Rb2SbSiF9 in R3m by r²SCAN → atomic volume 15.4 Å^3/atom
AgInGeS₄ in I4̄, No. 82 by r²SCAN → high-frequency dielectric constant 6.09, min. optical phonon freq. 54 cm-1, highest optical phonon frequency for q → 0 including the nonanalytic term 400 cm-1, in-phase vibration frequency of Ag and its periodic replicas 84 cm-1
LiAsSe2 in Cc by r2SCAN+rVV10 → static dielectric constant ε0 17.3
YCCl in C2/m by r2SCAN+rVV10 → transparency bandwidth above the lowest plasmon energy 0.00 eV, C*ab 18, CIE a* -2, CIE b* 17, smallest principal plasma frequency ħω_p 0.38 eV, flat-surface absorptance averaged over the solar spectrum 52 %